First-principles data

GaSb/GaP0.125Sb0.875 heterostructure, (001) orientation, at the in-plane lattice constant of InAs by HSE06 + spin-orbit coupling => conduction-band offset (GaP0.125Sb0.875 minus GaSb) -0.103 eV, valence-band offset (GaSb minus GaP0.125Sb0.875) 0.036 eV, computed energy gap of GaSb 0.610 eV, computed energy gap of GaP0.125Sb0.875 0.543 eV
β-Al1.25Ga0.75O3/β-In0.25Ga1.75O3 heterostructure, (001) orientation, at the in-plane lattice constant of β-Al0.25Ga1.75O3 by a dielectric-dependent hybrid + spin-orbit coupling => conduction-band offset (β-In0.25Ga1.75O3 minus β-Al1.25Ga0.75O3) -1.291 eV, computed energy gap of β-Al1.25Ga0.75O3 6.407 eV, computed energy gap of β-In0.25Ga1.75O3 4.898 eV